{"formula": "bare Si0.5Ge0.5(100), with buckled dimers (p(2×2))", "case": "F atom (bonded to Ge of the surface) of reacted NF3 (split into FN (on Ge and Si), F (on Si) and F (on Ge)), coverage 0.82 per nm²", "xc": "r2SCAN+rVV10", "remark": "one random arrangement of the alloy; other products may be lower", "adsorbate–surface F–Ge bond length [Å]": 1.75, "perpendicular height above the outermost heavy atom of the adsorbate-free substrate [Å]": 0.9}